DFT results

## monoclinic (P21/c) ZrO2 with C on 3.12% of the anion sites and compensating vacancies on 3.12% of the O sites, stress-free, Zr32C2O60 cell
r2SCAN+rVV10 results
Q_Bader(Zr), mean: 2.64 e
Q_Bader(O), mean: -1.34 e
Q_Bader(C), mean: -1.91 e